formula  symmetry  system  theory  remark  lowest plasmon energy for the most conductive or the average polarisation [eV]
Heusler ScPd2In  Fm-3m, No. 225  wavelength: 800, thickness: 10  PBEsol, for the best-conducting or the mean polarisation  above a zero of ε1 at 2.01 eV that is too damped to count  11.90